First-principles data

1. pristine W(110) surface, reaction TiCl2* → TiCl* + Cl* (further dissociation; following TiCl4 → TiCl3* + Cl* and then TiCl3* → TiCl2* + Cl*; the grafted Ti is bonded to four W of the surface), 1.13 nm² cell: transition-state theory on r²SCAN+rVV10 (remark: not checked against measurements) log10 of the rate coefficient for crossing the barrier, in s⁻¹, at 100 °C 3.2, log10 of the rate coefficient for crossing the barrier, in s⁻¹, at 200 °C 5.2, log10 of the rate coefficient for crossing the barrier, in s⁻¹, at 300 °C 6.5, log10 of the rate coefficient for crossing the barrier, in s⁻¹, at 400 °C 7.4
2. amorphous In-Ga-Zn oxide (In:Ga:Zn = 2:1:2), O atom (bonded to 2 In and 1 Zn; to 2 In, 1 Ga and 1 Zn without the defect; 3.11 Å from the defect) at interstitial H (charge -1; as H on metal; nearest metals Ga at 1.6 Å, Ga at 1.9 Å, Zn at 3.1 Å, In at 3.1 Å and Ga at 3.4 Å): HSE06 on r²SCAN geometries (remark: such values missed their lab check; a learned potential made the glass; usually not the lowest form at this charge; includes a lasting rearrangement of the glass) ¹⁷O QCC (C_Q) 5.03 MHz
3. monoclinic ZrO2, Cl_O–N_O complex, charge +1, spin 1/2, on the O site with 3 Zr at a mean 2.09 Å and the O site with 3 Zr at a mean 2.09 Å, about C1 symmetry, nucleus: Zr with 5 O at 2.05 to 2.19 Å, 1 N at 2.23 Å and 1 Cl at 2.45 Å, 2.23 Å from the atom with the most spin: DD-PBE0 on HSE06 geometries (remark: this charge is never the stable one; the isotropic part lacks core polarization) ⁹¹Zr dipolar hyperfine term T (A∥ = a_iso + 2T) 0.50 MHz
4. reaction ZrCp2Cl2* + SiCl3* → ZrCp2Cl* + SiCl4* on Si-terminated ZrSi2(021) (axes c < a < b): harmonic transition-state theory on optB88-vdW//rev-vdW-DF2 (remark: the same calculation in rev-vdW-DF2 missed its lab check on barriers; a lower minimum than the products' lies just after the saddle) log10 of the reverse reaction rate per site in s⁻¹ at unit coverages and 300 °C 12.7
5. orthorhombic (oIII, Pca2_1) Hf0.5Zr0.5O2 with 3.12% of its oxygen sites left vacant without charge compensation, (001) film at -2% biaxial strain, one quasi-random Hf16Zr16O62 cell, single domain, axis 1 the long one and 3 along the polarization as counted from fluorite: DFT (r2SCAN) (remark: not checked against measurements) stiffness coefficient C11 437 GPa, stiffness coefficient C22 396 GPa, stiffness coefficient C33 394 GPa, stiffness coefficient C23 142 GPa, stiffness coefficient C13 134 GPa, stiffness coefficient C12 194 GPa
6. beta-Ga2O3 (C2/m, #12), N_O–Ga_i complex, charge +1, spin 1/2, on the O site with 3 Ga at a mean 1.87 Å, about Cs symmetry, nucleus: O with 3 Ga at 1.83 to 1.85 Å, 1.85 Å from the atom with the most spin: r²SCAN on HSE06 geometries (remark: this charge is never the stable one; in a test radical the isotropic part was over 25% off the all-electron value) ¹⁷O Fermi contact term -96.2 MHz, anisotropic ¹⁷O hyperfine coupling constant b (A∥ = a + 2b) -8.31 MHz
7. C (Fd-3m), Ge on C's site next to Mg on C's site, net spin 1 μB at charge +1 and 0 μB at charge 0: HISS (remark: it has rearranged away from the named sites) ΔQ (+1/0) 0.95 amu^½ Å, largest atomic displacement between the +1 and 0 charge states 0.14 Å
8. hexagonal La2O3 (P-3m1), Cu on La's site, net spin 2 μB at charge +2 and 1 μB at charge +1: hybrid DFT (HSE06) (remark: it has rearranged away from the named sites; the same atoms are lower as another defect; such values missed their lab check) effective phonon energy ħΩ in charge state +2, along the +2/+1 configuration coordinate 20 meV, reorganization energy in charge state +1, from the optimized geometry of charge state +2 1.13 eV, SHR in charge state +1, from the geometry of charge state +2 40, effective phonon energy ħΩ in charge state +1, along the +2/+1 configuration coordinate 23 meV, luminescence band width at 0 K for capture of an electron by the defect with charge +2 0.46 eV
9. gaseous Ge(Me-amd)2⁺, doublet, cation of: bis(N,N'-dimethylacetamidinato)germanium: ωB97X-D3(BJ) zero-point energy 7.219 eV
10. wurtzite AlN, Ga_Al–Zn_Al complex, charge 0, spin 1/2, about Cs symmetry, nucleus: Al with 4 N at 1.87 to 1.90 Å, 1.9 Å from the atom with the most spin, mean of 2 alike: hybrid DFT (HSE06) (remark: the isotropic part lacks core polarization) isotropic component of the aluminum-27 hyperfine interaction -23.6 MHz, ²⁷Al dipolar hyperfine coupling b (A∥ = a_iso + 2b) 1.06 MHz
11. O-covered Ru(10-10) (1.1 O atoms per nm² on the terrace), etch step *RuO3 + *O → RuO4(g) (the Ru is an adatom, and takes O from the terrace), 0.92 nm² cell: rev-vdW-DF2//r²SCAN+rVV10 (remark: not checked against measurements; a higher saddle may lie on the way; its electronic state is in doubt; r2SCAN+rVV10's magnetism here may be an artefact; the saddle may be that of another motion) Ea 0.66 eV, transition-state energy relative to the adsorbed products 0.54 eV, overall barrier including desorption (largest rise from any state to a later one) 7.25 eV
12. a free-standing (112) film of 8 cation layers cut from tetragonal (P42/nmc) HfO2, indexed on a 3.6 × 3.6 × 5.2 Å cell, with 2 H2O taken up on each face per 36 Å² cell: r²SCAN+rVV10 (remark: not checked against measurements; it may have no barrier to the lower form; only metastable) mean d(M–OH) for surface OH bonded to 3 cations 2.34 Å, average Bader charge per surface OH group with 3 cation neighbors -0.69 e
13. bulk solid MnCl2 (R-3m), etch reaction MnCl2(s) + H2O(g) → MnCl(OH)(g) + HCl(g): HSE06-D3(BJ)//r²SCAN+rVV10 (remark: only r2SCAN+rVV10 has a lab check's verdict) ΔE_overall per atom removed 3.34 eV
14. Ag (Fm-3m, #225), Co_Ag defect: RPBE on r²SCAN geometries (remark: not checked against measurements) Co defect formation energy (reference: elemental bulk Co) 1.34 eV
15. CH3CCH2* → CH3CCH* + H* on the Ni/Si-terminated NiSi(010) surface (lattice parameters b < a < c): harmonic transition-state theory on rev-vdW-DF2 (remark: this method missed its lab check on barriers) log10 kf(200 °C) in s⁻¹ 7.6, log10 kf(300 °C) in s⁻¹ 8.6, log10 kf(400 °C) in s⁻¹ 9.3, log10 of the reverse reaction rate per site in s⁻¹ at unit coverages and 300 °C 5.9
16. Pd(111) + 7.6 F/nm² (adsorbed on the bare surface), reaction HF(g) → F(surface) + 1/2 H2(g), 0.79 nm² cell: RPBE//r²SCAN+rVV10 (remark: r2SCAN+rVV10 missed its lab check; a rebuilt layer, which a real surface needn't reach; its electronic state is in doubt; r2SCAN+rVV10's magnetism here may be an artefact) mean differential reaction energy over the range from zero to this coverage 0.95 eV
17. beta-Si3N4, Si_N–Ti_Si complex, charge +2, spin 3/2, on the N site with 3 Si at a mean 1.74 Å, about Cs symmetry, nucleus: Si with 4 N at 1.73 to 1.75 Å, 4.14 Å from the atom with the most spin, mean of 2 alike: hybrid DFT (HSE06) (remark: the ground state is unsure; the isotropic part lacks core polarization) weakest principal silicon-29 hyperfine coupling -5.46 MHz, intermediate-magnitude principal value of the ²⁹Si hyperfine tensor -5.65 MHz, ²⁹Si A-tensor eigenvalue of greatest magnitude -7.05 MHz
18. Al(N(CH3)2)Cl2 adsorbed on Al/Ru-terminated RuAl(110): r²SCAN+rVV10//rev-vdW-DF2 (remark: the same calculation in rev-vdW-DF2 missed its lab check on binding energies; the slab's lower magnetic state isn't used) harmonic-oscillator adsorption free energy at 10 Pa, 200 °C -1.65 eV, harmonic-oscillator adsorption free energy at 10 Pa, 300 °C -1.36 eV, harmonic-oscillator adsorption free energy at 10 Pa, 400 °C -1.07 eV
19. substitutional Pd at the Si site 2.6 Å below the Si-terminated (011) surface of MnP-type RhSi, axes b < a < c: rev-vdW-DF2 (remark: this method missed its lab check on pure metals) substitutional energy of Pd at the Si site (μ_Pd and μ_Si from the pure solids) 2.94 eV, segregation energy relative to the equivalent site 4.2 Å below the surface (negative if this site is favored) -0.07 eV
20. SiH3N(CH3)2 adsorbed on Ru/Si-terminated CsCl-type RuSi(110) precovered with 3.1 PF3 per nm², 0.97 nm² cell: RPBE//rev-vdW-DF2 (remark: the same calculation in rev-vdW-DF2 missed its lab check on clean surfaces; it may split as it lands) E_ads − E_ads(clean surface), positive if weaker 0.72 eV
21. Si–Ge bond oxidation by aqueous H2O2/HCl in the Si(GeH3)2(OH)-GeH3 cluster model of SiGe, 3 further explicit waters, etchant at 1 mol/L, its parts already together, multistep oxidation: LC-ωPBE-D3(BJ)/SMD//B3LYP-D4 (remark: this method missed its lab check; the change with temperature is unreliable; a structure keeps a stray imaginary mode; ωB97M-V's barriers for Ge and SiGe are far above those from measured etch rates) log10 k (Eyring, per bond, k in s⁻¹, 80 °C, 1 M preassociated etchant) -6.6
22. amorphous oxide with a metal composition of In:Ga:Zn = 3:2:1, O atom (neighbours Ga at 1.85 Å (which has 4 O), Zn at 1.90 Å (4 O), In at 2.17 Å (6 O)), defect-free, quenched sample 4, 1 eV broadening, energy scale calibrated to ZnO's measured peak: r²SCAN with half a core hole (remark: not checked against measurements; a learned potential made the glass) O K-edge absorption intensity at the top of peak 1 of 3 (as a cross section) 0.97 Mb, O K-edge XANES peak height (absolute cross section, 2nd of 3 peaks) 1.01 Mb, oxygen K-edge X-ray absorption cross section at peak 3 of 3 0.56 Mb
23. pristine Mo(110) after an uptake of 10.7 Cl atoms nm⁻², recoil ejection of Cl from the surface, kick along the outward normal to the Cl atom, which has 1 Cl-Mo bond to the surface and is outermost, 0.84 nm² cell at 0 K: r²SCAN molecular dynamics (remark: this method missed its lab check on differences between elements' cohesive energies; the fragment may still share charge with the slab where its flight was stopped; from the kinematics of one elastic head-on hit from behind, so not a sputtering threshold) lowest helium ion kinetic energy that can impart the threshold recoil 9.14 eV, lowest neon ion kinetic energy that can impart the threshold recoil 3.61 eV, lowest argon ion kinetic energy that can impart the threshold recoil 3.35 eV, lowest krypton ion kinetic energy that can impart the threshold recoil 3.99 eV, lowest xenon ion kinetic energy that can impart the threshold recoil 4.98 eV, threshold incident electron energy Eth for knock-on ejection 51.3 keV
24. zinc-blende GaAs (F-43m, #216), Sn_Ga–V_Ga complex, charge -1, spin 1/2, about C1 symmetry, nucleus: As with 3 Ga at 2.42 to 2.45 Å, 3.65 Å from the atom with the most spin: PBEsol on HSE06 geometries (remark: probably depends on the cell's size; sensitive to the k-mesh; the isotropic part lacks core polarization; in a test radical the isotropic part was over 25% off the all-electron value) isotropic hyperfine coupling to arsenic-75 94.5 MHz, b(⁷⁵As) (anisotropic hf term, A∥ = a + 2b) 18.0 MHz
25. polar orthorhombic (Pca21) Hf0.5Zr0.5O2 with La on 6.25% of the cation sites and Ta on 6.25% of the cation sites, (001) film at -2% biaxial strain, one quasi-random Hf14Zr14La2Ta2O64 cell, uniform polarization reversal with the polar and spacer layers swapping roles: r²SCAN+rVV10 (remark: this method missed its lab check; real films switch at far lower fields) intrinsic switching field from the maximum slope of the energy path, forward 12.0 MV/cm, Ec (intrinsic, max. path slope, backward) 12.3 MV/cm
26. amorphous In-Ga-O with In:Ga = 2:1, O atom (bonded to 2 In and 1 Ga; 3.17 Å from the defect) at an O vacancy holding one H (charge -1; as H on metal; the missing O was bonded to 1 In and 2 Ga; nearest metals Ga at 1.7 Å, Ga at 1.9 Å, In at 1.9 Å, In at 3.2 Å and In at 3.3 Å): DFT (r2SCAN) (remark: such values missed their lab check; a learned potential made the glass; it may ionize in a larger cell; metals trap two of the electrons, and in HSE06 such forms are almost never as stable as charge +1; the sign means little, as η is near 1) ¹⁷O QCC (C_Q) 4.51 MHz, asymmetry parameter of the nuclear quadrupole interaction 0.99
27. glassy In2O3, O atom (of a hydroxyl; neighbours In at 2.32 Å (which has 6 O), In at 2.32 Å (5 O), In at 2.38 Å (5 O); H at 0.977 Å; 0.98 Å from the defect) at an O vacancy holding two H (charge +2; as one H on metal and a hydroxyl; the missing O was bonded to 4 In; nearest metals In at 2.1 Å, In at 2.1 Å, In at 2.4 Å, In at 2.6 Å and In at 3.5 Å): r²SCAN ΔSCF (remark: a learned potential made the glass; without the cell's charged background, about 0.2 eV higher per unit of positive charge) XPS chemical shift ΔEb of the O 1s level relative to its mean in the defect-free film 2.28 eV
28. NbN (Fm-3m), in biaxial tension in (100), equal strains in the plane, free along its normal: RPBE (remark: in r2SCAN the structure is unstable, or nearly so, even before it's strained) true stress averaged over the two in-plane directions at ε_biax = 0.8% 5.30 GPa, true stress averaged over the two in-plane directions at ε_biax = 2% 12.0 GPa, true stress averaged over the two in-plane directions at ε_biax = 4% 20.8 GPa, true stress averaged over the two in-plane directions at ε_biax = 6% 27.0 GPa, true stress averaged over the two in-plane directions at ε_biax = 8% 30.9 GPa, true stress averaged over the two in-plane directions at ε_biax = 10% 33.1 GPa
29. C2 dissociation (C2* → 2 C*) over Ir(100): harmonic transition-state theory on rev-vdW-DF2 (remark: this method missed its lab check on barriers) log10 kf(200 °C) in s⁻¹ 1.0, log10 kf(300 °C) in s⁻¹ 3.2, log10 kf(400 °C) in s⁻¹ 4.6, log10 of the reverse reaction rate per site in s⁻¹ at unit coverages and 300 °C -8.1
30. clean Ta-terminated θ-TaN(0001), ordered monolayer of the phosphonic acid C4H11O3P (R-PO(OH)2 → RPO3H* + ½ H2, R = butyl): r²SCAN+rVV10 on rev-vdW-DF2 geometries (remark: not checked against measurements; the uncoated surface has a lower, rebuilt form; a small difference, which magnifies errors; at one density or more, a head's P has sunk onto the metal, so it's no plain phosphonate; at one density or more, a proton has passed between the heads, so the equation gives their average form) ΔE per added molecule (3.84 → 4.48 molecules/nm², ΔE < 0 favorable) -2.6 eV
31. the first transition state in the aqueous cleavage of the Ta-O bond of TaO(OH)2-OTaO(OH)2 (a cluster model of Ta2O5) by HF, 3 further explicit waters, etchant at 1 mol/L, a path on which the metal first binds the new group; at this point: Ta-F forms: ωB97M-V/SMD//B3LYP-D4 Ta-O Wiberg bond order (bond to the leaving group) 0.74, WBI(Ta–F, forming) 0.05
32. NbSi2 (P6222), Zr migration by the vacancy mechanism, on Nb's site, paired with a vacancy of Nb, rich limits set by the pure elements or spontaneous vacancies, ignoring other compounds: optB86b-vdW on r²SCAN geometries (remark: the same calculation in r2SCAN missed its lab check; an upper bound; diffusion in real samples may be far faster) activation energy for diffusion including vacancy formation in the niobium-rich limit 8.24 eV, activation energy for diffusion including vacancy formation in the silicon-rich limit 6.65 eV